Computed values

Formula  Symmetry  Method  Formation enthalpy [eV/atom]
TaPt2Al3  P4/mmm  PET-OMat-S (machine-learned potential)  -0.70